At the DFT-PBE level, a (010) film of TiRe (about 9 Å thick ({110} on the underlying cubic axes), with Hf for the outermost Ti) shows a work function Φ of 4.41 eV.
At the DFT-PBE level, B27-titanium monoboride(0 0 1) (film thickness 6.9 Å) shows a work function Φ of 3.63 eV.
At the DFT-r2SCAN level, a 2D form of C3Pb3Si2 (P3m1) (layer count 1) (remark: doubtful) shows a work function Φ of 4.02 eV.
According to DFT-PBE, fluorite-type nickel disilicide(1 1 1) (film thickness 12.4 Å) has a work function Φ of 4.55 eV. When NiSi2 (Fm-3m) is measured, the work function is 5.03 eV.